PET-MAD-S 1.6+D3(BJ) (machine-learned potential) gives ordered Ge₂.₅Si₀.₅N₄ (F-43m) ((001) in-plane biaxial strain of -3%, no out-of-plane cell relaxation) a strain energy per atom of 35.88 meV atom⁻¹ and a mean in-plane normal stress in the tension-positive convention of -21.79 GPa.
SevenNet-0+D3(BJ) (machine-learned potential) predicts that ordered NaTa₀.₅Nb₀.₅O₃ (R3) (under biaxial strain of +3% in the (0001) plane) has a strain energy per atom of 15.02 meV atom⁻¹ and a mean in-plane normal stress in the tension-positive convention of 6.389 GPa.
PET-OMAD-S (machine-learned potential) gives AlH3 (R-3c) (+1% uniaxial strain along [0001]) a strain energy per atom of 0.171 meV atom⁻¹ and a uniaxial normal stress (compression negative) of 0.767 GPa.
rigid-ion Morse (force field) predicts that K2NiF4-type dicalcium silicate (under biaxial strain of -1% in the (110) plane) has a strain energy per atom of 2.852 meV atom⁻¹ and a mean in-plane normal stress in the tension-positive convention of -4.239 GPa.